First-principles data

At the r²SCAN+rVV10 level, RaTe in Fm-3m shows a mass density of 6.26 g/cm^3, a decomposition energy ΔE<sub>d</sub> (compound minus competing phases) of -300 meV per atom and a cohesive energy per atom of 4.08 eV atom⁻¹.